Formula; Space group; System; Functional; d_NN(Ru–P) at q = +1 [Å]; Magnitude of the Ru displacement from its lattice site for defect charge +1 [Å]; d_NN(Ru–P) at q = 0 [Å]; Magnitude of the Ru displacement from its lattice site for defect charge 0 [Å]; d_NN(Ru–P) at q = -2 [Å]; Magnitude of the Ru displacement from its lattice site for defect charge -2 [Å]
ordered Ga0.75Al0.25P; P-43m; substitutional Ru impurity at the Al site, ordered alloy; HSE06 hybrid DFT; 2.27; 0.01; 2.28; 0.12; 2.31; 0.01